First-principles data

When the Ru7NiB16 (110) surface (Imm2) (treated as non-magnetic) is calculated with r2SCAN, the surface energy is 1.95 J/m².
We ran r2SCAN on the (10-13) surface of Ba2HfTaO6 (P-3m1) and found that its surface energy is 1.34 J/m².
When the (100) surface of K4Nb9O16 (Fmm2) is calculated with r2SCAN, the surface energy is 0.24 J/m².
When the Re3LiN6 (0001) surface (P6_3/mcm) is calculated with r2SCAN, the work function is 5.43 eV.
When VNd7O4Se8 (Pbam) is calculated with r2SCAN (remark: 4f moments left out; the magnetic order is undecided), the net magnetic moment is 0.10 μB per atom.
When ZnBeSe2 (Pmn21) is calculated with HSEsol, the formation energy is -0.88 eV per atom.
We ran r²SCAN+rVV10 on NdOBr (P4/nmm) (face: (0 0 1)) and found that its mean surface energy of the equilibrium shape is 0.47 J/m², its share of the equilibrium shape on its main form of face is 66 %, its flatness of the equilibrium shape is 4.66, its elongation of the equilibrium shape is 1, its sphericity of the equilibrium shape is 0.65 and its formation energy of a 5 nm particle is -3.101 eV per atom.
When a neutral vacant oxygen site (VO) in Zr2TeO6 (P2_1/c) is calculated with r2SCAN, the change of the net moment by a vacancy is 0.00 μB.